We ran PBEsol on the (10-14) surface of rhombohedral MgSiN2 (#166) and found that its surface energy per unit area is 1.15 J/m^2.